DFT results

Cs5Ta2Nb3O10F10 (Pc, No. 7); r2SCAN; highest piezoelectric coupling k² for thickness-shear vibration 86.0 %; maximum effective transverse piezoelectric coefficient e31,f 8.91 C m⁻²; max. harvester FoM e31,f²/ε 87.4 GPa
Na4Pd2O(101) (I4/mmm, No. 139); r2SCAN; work function 2.6 eV
CsRbAl6Ge2Sb4 (Pm, No. 6); evGW0 from r2SCAN; evGW0 direct band gap 0.89 eV
AgBiSe2(210) (Fd-3m, No. 227); r2SCAN+rVV10; γ_surf 0.6 J m-2
HfSnSe4 (P2/m, No. 10); HSE06+D3; crystal density 6.95 g/cm^3; signed distance to the hull of all other phases (positive above) 59 meV per atom
Cu2V2O7 (P21/c); r2SCAN+U; ΔEf -1.8 eV atom⁻¹
Sn8Si4TeSe5S10 (P1, No. 1); r2SCAN+rVV10; crystal density 4.34 g/cm^3; signed distance to the hull of all other phases (positive above) 41 meV per atom; cohesive energy of the solid 3.90 eV atom⁻¹
AlIr5V6O24 (Cmm2, No. 35); r2SCAN+U; ΔEf -1.9 eV atom⁻¹